Calculated properties

Within DFT-r2SCAN, layered LiMoO2 [R-3m, rhombohedral] is found to have a lowest q = 0 optical phonon frequency ν_opt (minus sign if imaginary) of 266.4 1/cm.